With one-shot HSE06 on r2SCAN+rVV10 orbitals and geometries, we obtain for a substrate-free HfO₂ film 6 cation layers thick, cut parallel to the (100) plane of the antipolar Pbca crystal (indexed on a 10.0 × 5.2 × 5.0 Å cell, with 1 × (O replaced by NH) on each face per 26 Å² cell) (remark: not checked against measurements; sensitive to the arrangement of H) a ΔIP vs. bare film (bulk VBM reference, mean of both surfaces) of -0.85 eV. With one-shot HSE06 on r2SCAN+rVV10 orbitals and geometries, we obtain for a free-standing (100) film of 6 cation layers cut from non-polar orthorhombic (Pbcn) Hf0.5Zr0.5O2 (indexed on a 4.9 × 5.7 × 5.2 Å cell, Hf and Zr in alternate planes, with 1 H2O taken up on each face per 30 Å² cell) (remark: not checked against measurements; sensitive to the arrangement of H) a ΔIP vs. bare film (bulk VBM reference, mean of both surfaces) of -0.76 eV. Calculations on a free-standing (111) film of 5 cation layers cut from monoclinic (P21/c) ZrO2 (with 4 HF taken up on each face per 49 Å² cell) with one-shot HSE06 on r2SCAN+rVV10 orbitals and geometries (remark: not checked against measurements; sensitive to the arrangement of H) yield a ΔIP vs. bare film (bulk VBM reference, mean of both surfaces) of 0.66 eV. Calculations on an unsupported (110) thin film of fluorite-structured CeO₂ (Fm-3m) with 8 cation layers (with 2 H2O taken up on each face per 42 Å² cell) with one-shot HSE06 on r2SCAN+rVV10 orbitals and geometries (remark: not checked against measurements; sensitive to the arrangement of H) yield a ΔIP vs. bare film (bulk VBM reference, mean of both surfaces) of 0.26 eV. With one-shot HSE06 on r2SCAN+rVV10 orbitals and geometries, we obtain for a free-standing (101)-oriented anatase TiO₂ film (I41/amd, 4 cation layers thick) (2×1 cell, with 1 NH3 taken up on each face per 39 Å² cell) (remark: not checked against measurements; sensitive to the arrangement of H) a ΔIP vs. bare film (bulk VBM reference, mean of both surfaces) of -1.97 eV. Calculations on a free-standing (110)-cut membrane of rutile-structured GeO₂ (P42/mnm) comprising 4 cationic layers (2×1 cell, with 2 × (O replaced by NH) on each face per 36 Å² cell) with one-shot HSE06 on r2SCAN+rVV10 orbitals and geometries (remark: not checked against measurements; sensitive to the arrangement of H) yield a ΔIP vs. bare film (bulk VBM reference, mean of both surfaces) of -2.11 eV. Calculations on a free-standing (01-12) film of 8 cation layers cut from α (corundum, R-3c) Ga2O3 (indexed on a 5.0 × 5.0 × 13.4 Å cell, with 3 H2O taken up on each face per 27 Å² cell) with one-shot HSE06 on r2SCAN+rVV10 orbitals and geometries (remark: not checked against measurements; some molecules are loosely bound and turn easily; sensitive to the arrangement of H) yield a ΔIP vs. bare film (bulk VBM reference, mean of both surfaces) of 1.02 eV. Calculations on a free-standing (101) film of 6 cation layers cut from rutile (P42/mnm) SnO2 (with 1 HF taken up on each face per 27 Å² cell) with one-shot HSE06 on r2SCAN+rVV10 orbitals and geometries (remark: not checked against measurements; sensitive to the arrangement of H) yield a ΔIP vs. bare film (bulk VBM reference, mean of both surfaces) of 0.62 eV. Calculations on a substrate-free film of 10 cation layers cut parallel to (11-20) from a wurtzite-type GaN crystal (P63mc) (with 4 H2O taken up on each face per 29 Å² cell) with one-shot HSE06 on r2SCAN+rVV10 orbitals and geometries (remark: not checked against measurements; some molecules are loosely bound and turn easily; sensitive to the arrangement of H) yield a ΔIP vs. bare film (bulk VBM reference, mean of both surfaces) of -0.62 eV. With one-shot HSE06 on r2SCAN+rVV10 orbitals and geometries, we obtain for a free-standing (10-10) film of 6 cation layers cut from wurtzite (P63mc) ZnO (2×1 cell, with 2 HF taken up on each face per 34 Å² cell) (remark: not checked against measurements; sensitive to the arrangement of H) a ΔIP vs. bare film (bulk VBM reference, mean of both surfaces) of 1.81 eV.